compound; symmetry; theory; formation energy [eV atom⁻¹]
cubic K2NbSbO6; Fm-3m; DFT (PBEsol); -2.2
CsRbSb2STe3; P1; DFT (PBEsol); -0.5
trigonal InGa5P4As2; P3m1; PET-OMat-S (machine-learned potential); -0.3
rhombohedral Ba2Zn3 intermetallic; R-3m; HSE06 hybrid DFT; -0.1
cubic Ti6InBi intermetallic; Pm-3; N12; -0.2
In4Ga3N2As5; R3m; PET-OMAD-S (machine-learned potential); 0.1
Mg2Rh3In; Cmmm; WC; -0.5
Ag2ZnSnS4; Pc; PET-OMAD-S+D3(BJ) (machine-learned potential); -0.4